Calculated properties

Task: estimate the r2SCAN, initial state alone result for cubic cesium bismuth oxide Cs<sub>3</sub>BiO<sub>3</sub> (P2<sub>1</sub>3) (element: Cs).
Answer: average Cs 3d5/2 binding energy in the initial-state approximation 722.76 eV and maximum Cs 3d5/2 BE difference between sites (initial-state estimate) 0.76 eV